Simulation summary

In2TeSe (Cm), sheet, 2 layers | r²SCAN+D3(BJ) | hole mass (harmonic mean over directions): 2.733 m_e
yttrium scandium cobalt boride (YScCo4B4) (No. 123), Hf_{Y} defect, sublattice concentration 1/4 | GGA-PBE | substitution energy: 0.22 eV
intermetallic Ti$_2$Sn (P6$_3$/mmc), In$_{\mathrm{Sn}}$ defect, 25% In-doped | GGA-PBE | density of states within about 0.4 eV of the Fermi level: 0.930 states/eV per atom
WMoSeTe3 (P3m1), neutral W-on-Te antisite (site 2 of 3), 24-atom cell | GGA-PBEsol (remark: doubtful) | net spin moment of the cell: 0.000 μB